* ZrMo2Se8 in P-3m1: rVV10 (remark: doubtful: the cell is unstable against strain in DFT) second-order elastic constant C11 14.30 GPa, second-order elastic constant C12 93.36 GPa, second-order elastic constant C13 19.05 GPa, second-order elastic constant C33 23.72 GPa, second-order elastic constant C44 -27.69 GPa
* MoAl8 intermetallic in I4/mmm: PET-OMat-S (machine-learned potential) second-order elastic constant C11 76.08 GPa, second-order elastic constant C12 126.2 GPa, second-order elastic constant C13 70.50 GPa, second-order elastic constant C33 136.6 GPa, second-order elastic constant C44 11.21 GPa
* Ag4HF3 in Pm-3m: PET-MAD-S 1.6 (machine-learned potential) second-order elastic constant C11 96.54 GPa, second-order elastic constant C12 62.52 GPa, second-order elastic constant C44 -6.58 GPa
* CaGeAs2 in I-42d: MACE-MPA-0 (machine-learned potential) second-order elastic constant C11 106.6 GPa, second-order elastic constant C12 51.14 GPa, second-order elastic constant C13 33.22 GPa, second-order elastic constant C33 36.30 GPa, second-order elastic constant C44 12.44 GPa
* SrPdSb2O6 in R3: MACE-MPA-0 (machine-learned potential) (remark: doubtful: the cell is unstable against strain in DFT) second-order elastic constant C11 78.77 GPa, second-order elastic constant C12 59.76 GPa, second-order elastic constant C13 5.28 GPa, second-order elastic constant C33 24.36 GPa, second-order elastic constant C44 4.40 GPa
* Ta in Fm-3m: PET-MAD-S 1.6 (machine-learned potential) (remark: doubtful: the cell is unstable against strain in DFT) second-order elastic constant C11 80.80 GPa, second-order elastic constant C12 203.8 GPa, second-order elastic constant C44 44.62 GPa
* Re2SSe3 in P3m1: r2SCAN+D3(BJ) (remark: doubtful: the cell is unstable against strain in DFT) second-order elastic constant C11 6.34 GPa, second-order elastic constant C12 81.58 GPa, second-order elastic constant C13 12.85 GPa, second-order elastic constant C33 55.92 GPa, second-order elastic constant C44 17.82 GPa
* ZrSi5C6 in P-4m2: r2SCAN (remark: doubtful: the cell is unstable against strain in DFT) second-order elastic constant C11 457.2 GPa, second-order elastic constant C12 25.82 GPa, second-order elastic constant C13 129.0 GPa, second-order elastic constant C33 371.0 GPa, second-order elastic constant C44 -146.2 GPa
* ZrGeSi4N8 in I-4: r2SCAN (remark: doubtful: the cell is unstable against strain in DFT) second-order elastic constant C11 167.2 GPa, second-order elastic constant C12 377.4 GPa, second-order elastic constant C13 179.1 GPa, second-order elastic constant C33 213.9 GPa, second-order elastic constant C44 126.9 GPa
* NaBaCdP in P4/nmm: r2SCAN (remark: doubtful: the cell is unstable against strain in DFT) second-order elastic constant C11 22.08 GPa, second-order elastic constant C12 40.06 GPa, second-order elastic constant C13 16.70 GPa, second-order elastic constant C33 29.71 GPa, second-order elastic constant C44 1.86 GPa
* NaBe4As3 (sodium beryllium arsenide) in P4/mmm: PBEsol (remark: doubtful: the cell is unstable against strain in DFT) second-order elastic constant C11 151.5 GPa, second-order elastic constant C12 3.60 GPa, second-order elastic constant C13 18.36 GPa, second-order elastic constant C33 77.83 GPa, second-order elastic constant C44 -4.92 GPa
* TiFeO3 (titanium iron oxide) in R-3c: MACE-MPA-0 (machine-learned potential) (remark: not the ground state; doubtful: it relaxed to a cell whose proportions differ from the given one's by over 8%) second-order elastic constant C11 128.0 GPa, second-order elastic constant C12 253.7 GPa, second-order elastic constant C13 92.68 GPa, second-order elastic constant C33 133.2 GPa, second-order elastic constant C44 17.16 GPa
* CsBaAs in P-62m: PBEsol (remark: doubtful: the cell is unstable against strain in DFT) second-order elastic constant C11 28.05 GPa, second-order elastic constant C12 30.41 GPa, second-order elastic constant C13 12.69 GPa, second-order elastic constant C33 37.16 GPa, second-order elastic constant C44 5.33 GPa
* BaLaN (barium lanthanum nitride) in P4/nmm: MACE-MPA-0 (machine-learned potential) second-order elastic constant C11 40.72 GPa, second-order elastic constant C12 59.09 GPa, second-order elastic constant C13 9.94 GPa, second-order elastic constant C33 14.33 GPa, second-order elastic constant C44 11.49 GPa
* Co6Pd2SiGe3 in P3m1: PET-OMat-S (machine-learned potential) second-order elastic constant C11 232.1 GPa, second-order elastic constant C12 200.5 GPa, second-order elastic constant C13 114.3 GPa, second-order elastic constant C33 154.7 GPa, second-order elastic constant C44 43.52 GPa
* Cu6Ga intermetallic in R-3m: PET-OMAD-S (machine-learned potential) second-order elastic constant C11 239.0 GPa, second-order elastic constant C12 110.7 GPa, second-order elastic constant C13 76.06 GPa, second-order elastic constant C33 269.4 GPa, second-order elastic constant C44 28.66 GPa
* PbCdSe2 (lead cadmium selenide) in I-42d: HSE06 (remark: doubtful: the cell is unstable against strain in DFT) second-order elastic constant C11 49.43 GPa, second-order elastic constant C12 39.14 GPa, second-order elastic constant C13 37.70 GPa, second-order elastic constant C33 42.30 GPa, second-order elastic constant C44 -0.83 GPa
* Zr2TiZn3 intermetallic in P4/mmm: SevenNet-l3i5 (machine-learned potential) (remark: doubtful: it relaxed to a cell whose proportions differ from the given one's by over 8%) second-order elastic constant C11 95.75 GPa, second-order elastic constant C12 108.5 GPa, second-order elastic constant C13 105.6 GPa, second-order elastic constant C33 122.0 GPa, second-order elastic constant C44 60.49 GPa
* Si6H12N3OP in R3m: MACE-MPA-0+D3(BJ) (machine-learned potential) (remark: doubtful: it relaxed to a cell whose proportions differ from the given one's by over 8%) second-order elastic constant C11 29.65 GPa, second-order elastic constant C12 27.19 GPa, second-order elastic constant C13 13.73 GPa, second-order elastic constant C33 43.92 GPa, second-order elastic constant C44 9.93 GPa
* Ta2Cd in I4/mmm: PBEsol (remark: doubtful: differences from other cells or methods may come from unequal k-meshes, smearings or other settings) second-order elastic constant C11 185.7 GPa, second-order elastic constant C12 195.0 GPa, second-order elastic constant C13 116.7 GPa, second-order elastic constant C33 181.8 GPa, second-order elastic constant C44 92.15 GPa
* MnAl2Pb intermetallic in P63/mmc: MACE-MPA-0 (machine-learned potential) second-order elastic constant C11 38.65 GPa, second-order elastic constant C12 77.97 GPa, second-order elastic constant C13 7.92 GPa, second-order elastic constant C33 110.1 GPa, second-order elastic constant C44 28.18 GPa
* KInO2 in R-3m, on the lattice of AgInO2: optPBE-vdW second-order elastic constant C11 185.6 GPa, second-order elastic constant C12 75.38 GPa, second-order elastic constant C13 114.9 GPa, second-order elastic constant C33 379.1 GPa, second-order elastic constant C44 -80.07 GPa
* TiNi3SiGe in P-6m2: PET-OMat-S (machine-learned potential) second-order elastic constant C11 11.07 GPa, second-order elastic constant C12 384.6 GPa, second-order elastic constant C13 64.83 GPa, second-order elastic constant C33 327.0 GPa, second-order elastic constant C44 -8.32 GPa
* Li3In intermetallic in I4/mmm, lattice fixed to that of Pd3In: PET-OMat-S (machine-learned potential) second-order elastic constant C11 21.93 GPa, second-order elastic constant C12 33.40 GPa, second-order elastic constant C13 41.17 GPa, second-order elastic constant C33 17.87 GPa, second-order elastic constant C44 35.87 GPa
* Zn2InSn2 intermetallic in I4/mmm: PBEsol (remark: doubtful: the cell is unstable against strain in DFT) second-order elastic constant C11 46.38 GPa, second-order elastic constant C12 72.32 GPa, second-order elastic constant C13 38.24 GPa, second-order elastic constant C33 66.67 GPa, second-order elastic constant C44 18.15 GPa
* Os6BSi2 in P-62m, on the lattice of Fe6BSi2: PET-OMat-S (machine-learned potential) second-order elastic constant C11 881.2 GPa, second-order elastic constant C12 768.3 GPa, second-order elastic constant C13 744.5 GPa, second-order elastic constant C33 493.5 GPa, second-order elastic constant C44 369.2 GPa
* RuPtPdCu intermetallic in F-43m: MACE-MPA-0 (machine-learned potential) second-order elastic constant C11 122.6 GPa, second-order elastic constant C12 216.8 GPa, second-order elastic constant C44 78.20 GPa
* Mn2OsSi (manganese osmium silicide) in F-43m: PBEsol second-order elastic constant C11 407.4 GPa, second-order elastic constant C12 204.4 GPa, second-order elastic constant C44 164.5 GPa, ν (Hill average) 0.286, longitudinal sound velocity vl (polycrystalline) 6.266 km s⁻¹, speed of sound (shear waves, polycrystal) 3.428 km s⁻¹
* VFe3 in I4/mmm: PET-OMat-S (machine-learned potential) (remark: doubtful: the cell is unstable against strain in DFT) second-order elastic constant C11 158.9 GPa, second-order elastic constant C12 287.5 GPa, second-order elastic constant C13 146.2 GPa, second-order elastic constant C33 185.9 GPa, second-order elastic constant C44 64.32 GPa
* LaLi3Al2 in P6/mmm: PBEsol (remark: doubtful: the cell is unstable against strain in DFT) second-order elastic constant C11 27.33 GPa, second-order elastic constant C12 75.63 GPa, second-order elastic constant C13 14.46 GPa, second-order elastic constant C33 64.88 GPa, second-order elastic constant C44 27.79 GPa
* Ti2CoPd2Si4 (titanium cobalt palladium silicide) in P-3m1, lattice fixed to that of Ti2CoNi2Si4: MACE-MPA-0 (machine-learned potential) second-order elastic constant C11 283.2 GPa, second-order elastic constant C12 212.3 GPa, second-order elastic constant C13 236.6 GPa, second-order elastic constant C33 286.2 GPa, second-order elastic constant C44 -79.38 GPa
* CsBrF2 in R-3m: PBEsol second-order elastic constant C11 18.92 GPa, second-order elastic constant C12 11.56 GPa, second-order elastic constant C13 10.85 GPa, second-order elastic constant C33 14.38 GPa, second-order elastic constant C44 -0.76 GPa